DFT results

Crystal & Space group & Case & Functional & Result \\
\hline
orthorhombic GeS & Pnma, #62 & - & r²SCAN+rVV10 & lowest q = 0 optical phonon frequency ν_opt (minus sign if imaginary) 43.88 cm⁻¹ \\
Ag2La2ON3 & Pm, #6 & - & DFT-r2SCAN & lowest q = 0 optical phonon frequency ν_opt (minus sign if imaginary) 54.05 cm⁻¹ \\
In2AlNAs2 & P3m1, #156 & - & PET-MAD-S 1.6 (machine-learned potential) & lowest q = 0 optical phonon frequency ν_opt (minus sign if imaginary) 41.52 cm⁻¹ \\
Ba2Ta2O7 & Imma & +2.4% shear strain between [001] and [010] & DFT-r2SCAN & lowest q = 0 optical phonon frequency ν_opt (minus sign if imaginary) -62.29 cm⁻¹; mean high-frequency relative permittivity 4.543; isotropically averaged refractive index n(λ → ∞) 2.131 \\
AlB2-type NbB2 & P6/mmm, #191 & +1.2% shear strain between [11-20] and [0001] & DFT-r2SCAN & lowest q = 0 optical phonon frequency ν_opt (minus sign if imaginary) 422.3 cm⁻¹ \\
Cs2TeO4 & I4/mmm & on the lattice of Rb2TeO4 & r²SCAN+D3(BJ) & lowest q = 0 optical phonon frequency ν_opt (minus sign if imaginary) 101.5 cm⁻¹; mean high-frequency relative permittivity 3.961; isotropically averaged refractive index n(λ → ∞) 1.990; linear birefringence (e-ray index minus o-ray index) -0.063 \\
Pt2Pd3 & I4/mmm & - & DFT-r2SCAN & lowest q = 0 optical phonon frequency ν_opt (minus sign if imaginary) 64.25 cm⁻¹ \\
CoNiAg intermetallic & Imm2, #44 & on the lattice of CoNiCu & EAM (force field) & lowest q = 0 optical phonon frequency ν_opt (minus sign if imaginary) 161.4 cm⁻¹ \\
HfPtCuZn intermetallic & F-43m, #216 & - & DFT-HSE06 & lowest q = 0 optical phonon frequency ν_opt (minus sign if imaginary) 91.78 cm⁻¹ \\
Zn2SnSiSbAs3 & P1, #1 & - & SevenNet-l3i5 (machine-learned potential) & lowest q = 0 optical phonon frequency ν_opt (minus sign if imaginary) 54.89 cm⁻¹ \\
Cs2KRhH6 (cesium potassium rhodium hydride) & Fm-3m, #225 & - & DFT-r2SCAN & lowest q = 0 optical phonon frequency ν_opt (minus sign if imaginary) 68.79 cm⁻¹ \\
AuAg2Sn intermetallic & P4/mmm, #123 & - & N12 & lowest q = 0 optical phonon frequency ν_opt (minus sign if imaginary) 73.90 cm⁻¹ \\